| Compound | Case | Theory | Remark | Fermi level, counted upwards from the conduction band minimum, at which the ion takes two electrons and parts into a neutral O vacancy and a distant ion (charge +1) [eV] |
|---|---|---|---|---|
| Cl on O's site in amorphous In-Ga oxide (In:Ga = 1:1) | mean over sites | DFT-HSE06 | a learned potential made the glass; not checked against measurements; the sites that gave a value needn't be typical | 0.67 |